{"compound": "a Si dangling bond (backed by three N) with P in place of the Si near the interface of Si3N4 on the polar faces of Al0.25Ga0.75N", "system": "5.1 Å into the amorphous Si3N4 from interface 2, the N face, (000-1), of Al0.25Ga0.75N against Si3N4", "method": "HISS", "remark": "one site in one model; the same calculation in HSE06 missed its lab check", "ε(0/-1) − E_VBM, Al0.25Ga0.75N [eV]": 3.94, "ε(-1/-2) − E_VBM, Al0.25Ga0.75N [eV]": 4.42}
{"compound": "amorphous indium gallium zinc oxide with an atomic ratio of In:Ga:Zn = 2:3:1", "system": "O atom (bonded to 1 In and 2 Ga; 2.67 Å from the defect) at an O vacancy (charge 0; the missing O was bonded to 2 In and 1 Ga; nearest metals Ga at 1.5 Å, In at 1.7 Å, In at 2.5 Å, Ga at 2.8 Å and Zn at 3.1 Å)", "method": "r²SCAN", "remark": "such values missed their lab check; a learned potential made the glass", "¹⁷O quadrupole coupling constant (C_Q) [MHz]": 5.59, "ηQ": 0.46}
{"compound": "FE ZrO2(001) (Pca2_1) between Co-terminated CoSi2(001) plates with no voltage across them", "system": "8 cation planes thick, fluorite-type CoSi2 strained to fit the film, abrupt single-domain model, polarization counted from cubic fluorite, polarized from bottom to top, with one O moved from the film's outermost layer into the electrode at the bottom interface, one per 53 Å², neutral cell", "method": "PBEsol with a finer k-mesh on r2SCAN+rVV10 geometries", "remark": "the same calculation in r2SCAN+rVV10 missed its lab check", "ΔE for O transfer (film → electrode) [eV]": 2.36}
{"compound": "clean (010)-oriented β-Ga2O3 surface", "system": "etch step Cl2(g) → Cl (on 1 O) + Cl (on 2 Ga), with the surface's O-Ga formed (Cl2 breaking its Cl-Cl bond), 1.37 nm² cell", "method": "HSE06-D3(BJ)//r2SCAN+rVV10", "remark": "the surface is metastable, as it has a lower form", "calculated band gap of the thin slab before the reaction step, including surface states [eV]": 3.05, "position of the slab's highest filled level prior to reaction, with the vacuum level set to zero [eV]": -7.21, "lowest unoccupied level of the slab relative to the vacuum level before reaction [eV]": -4.16, "calculated electronic gap of the thin slab model at the TS geometry, counting surface states [eV]": 3.03, "calculated bandgap of the thin slab with surface states in the adsorbed-product configuration [eV]": 3.03}
{"compound": "hexafluorobutadiene adsorbed on Si(111), with one Cl on each top Si atom", "system": "coverage 0.87 per nm², intact", "method": "rev-vdW-DF2//r2SCAN+rVV10", "remark": "not checked against measurements", "energy of adsorption, negative when adsorption is favorable [eV]": -0.27}
{"compound": "AlV2C", "space_group": "P6_3/mmc", "system": "vacancy-assisted Mn migration, on Al's site, paired with a vacancy of Al", "method": "PBEsol on r2SCAN geometries", "remark": "the same calculation in r2SCAN missed its lab check", "extrinsic diffusion activation energy (fixed vacancy concentration) [eV]": 1.01}
{"compound": "post-reaction complex for the gas-phase ligand metathesis SiBr4 + Al(C2H5)3 → SiBr3CH2CH3 + Al(C2H5)2Br", "system": "singlet", "method": "r2SCAN-D4//ωB97X-D3(BJ)", "remark": "not checked against measurements", "H_rel (298 K, separated reactants as zero) [kJ/mol]": -158.3}
{"compound": "trisilylamine adsorbed on bare bixbyite In2O3(111)", "system": "coverage 0.56 per nm², intact", "method": "r2SCAN+rVV10", "remark": "at best metastable, as a reacted form is lower in r2SCAN+rVV10", "minimum N-In distance between adsorbate N and surface In [Å]": 2.31, "minimum Si-O distance between adsorbate Si and surface O [Å]": 1.83, "maximum adsorption-induced Si–N bond length change [Å]": 0.197, "maximum adsorption-induced Si–H bond length change [Å]": 0.059}
{"compound": "clean Pd(111)", "system": "N atom (bonded to 2 C, and to Pd of the surface) of intact adsorbed pyridine, coverage 0.95 per nm²", "method": "PBEsol ΔSCF on r2SCAN+rVV10 geometries", "remark": "its lab check passed, but had no case like this", "N 1s core-level binding energy relative to EF (calibrated against one experimental peak) [eV]": 397.97}
{"compound": "hydroxylated hexagonal La2O3(0001), with 10.0 OH per nm²", "system": "C atom (in C4H10Al; bonded to 3 H and C; one of 2 alike) of the adsorbed product of the step O-H* + AlEt3 → O-AlEt2* + C2H6, coverage 0.83 per nm²", "method": "r2SCAN ΔSCF on r2SCAN+rVV10 geometries", "remark": "not checked against measurements; one of several forms of this termination; the surface is metastable, as it has a lower form; the product may have lower forms", "initial-state contribution to the C 1s core-level shift relative to C bonded to 3 H and C in gaseous AlEt3 [eV]": -0.61}
{"compound": "amorphous indium gallium zinc oxide with an atomic ratio of In:Ga:Zn = 1:1:4", "system": "O atom (bonded to 1 In, 1 Ga and 2 Zn; 1.91 Å from the defect) at interstitial H (charge +1; as a hydroxyl; nearest metals Zn at 2.4 Å, Zn at 2.4 Å, Zn at 2.5 Å, Zn at 2.7 Å and In at 2.7 Å)", "method": "r²SCAN", "remark": "such values missed their lab check; a learned potential made the glass", "¹⁷O quadrupole coupling constant (C_Q) [MHz]": 2.36, "ηQ": 0.45}
{"compound": "added Co atom in a-GeSe", "system": "charge -1, mean over cells' lowest sites", "method": "r²SCAN", "remark": "a learned potential made the glass; charge or spin leaves the guest in some cells", "QB(Co) [e]": 0.30, "total magnetization [μB]": 2}